Task: estimate the PBEsol result for CsLaTe₂ (R3m) (under uniaxial strain of +1.2% in the [11-20] direction).
Answer: energy difference ΔE with respect to the unstrained lattice 0.491 meV/atom and applied uniaxial stress (σ > 0 for tension) 0.372 GPa

Q: What does r2SCAN+SOC give for Ag₂SnSb (R3m)?
A: The density of states N(E) averaged over approximately EF ± 0.2 eV is 0.386 states/eV per atom and the mean Fermi velocity ⟨vF⟩ is 8.351 10⁵ m/s.

Q: What does PET-OMat-S (machine-learned potential) give for MgAl₂B₆ (P6/mmm) (remark: without LO-TO splitting)?
A: The highest Γ-point phonon frequency is 917 cm⁻¹.

Task: estimate the HSE06 result for HfRuNiSi₂ (I-4m2).
Answer: density of states N(E) averaged over approximately EF ± 0.2 eV 0.322 states/eV per atom

Q: What does r2SCAN+rVV10 give for MoGaOI4 (C2)?
A: The magnetization M is 0.14 μB/atom.

Q: What does HISS give for trigonal silver dicyanamide (under +4.5% shear between [0001] and [11-20])?
A: The computed minimum direct band gap is 5.175 eV.

Q: What does revTPSS give for GaAl₂N₂Sb (I-4m2) (in the unit cell of GaAl₂N₂As)?
A: The density of states N(E) averaged over approximately EF ± 0.2 eV is 0.255 states/eV per atom.

Task: estimate the optB88-vdW result for BaSrCu2As2 (P-3m1) (on the lattice of BaSrPt2As2).
Answer: density of states N(E) averaged over approximately EF ± 0.2 eV 0.161 states/eV per atom

Q: What does ωB97X give for Pb₄SSe₂Te (P4/mmm) (biaxially strained by -0.5% in the (001) plane)?
A: The computed Eg is 4.17 eV.

Q: What does HSE06 give for ScW (P4/nmm) (in the unit cell of TiW)?
A: The density of states N(E) averaged over approximately EF ± 0.2 eV is 0.591 states/eV per atom and the mean Fermi velocity ⟨vF⟩ is 4.257 10⁵ m/s.

Q: What does EAM (force field) give for W₂Co₃Al (Cmmm)?
A: The incompressibility is 173 GPa.

Task: estimate the HSE06 result for GaAl₅P₅As (Cm).
Answer: atomic volume 20.9 Å³ per atom

Q: What does r2SCAN give for Ag₂CdSnSe₄ (I-42m) (remark: doubtful: the gap is so narrow that the bands may be crossed or inverted)?
A: The computed Eg is 0.14 eV.

Task: estimate the r2SCAN result for Pt5Zn3 (R-3m).
Answer: E_form -0.43 eV/atom

Task: estimate the PBEsol result for Al₄PAs₂Sb (R3m) (remark: doubtful).
Answer: orientationally averaged electronic relative permittivity εr,∞ 9.944, average lattice thermal conductivity at 300 K 28.49 W m⁻¹ K⁻¹, in-plane (⊥ c) lattice thermal conductivity at 300 K 33.27 W m⁻¹ K⁻¹, phonon thermal conductivity along the c-axis at 300 K 18.95 W m⁻¹ K⁻¹, average lattice thermal conductivity of the isotopically pure crystal at 300 K 28.77 W m⁻¹ K⁻¹ and mean long-wavelength refractive index 3.153

Task: estimate the r2SCAN result for YHfZr2N (P4/mmm).
Answer: density of states N(E) averaged over approximately EF ± 0.2 eV 0.937 states/eV per atom, ħω_p (directional average) 3.895 eV, Drude ħω_p (ab-plane component) 4.066 eV, c-axis unscreened plasma energy 3.529 eV, product of resistivity and electron mean free path, averaged over directions 11.77 10⁻¹⁶ Ω m² and in-plane ρλ product 10.61 10⁻¹⁶ Ω m²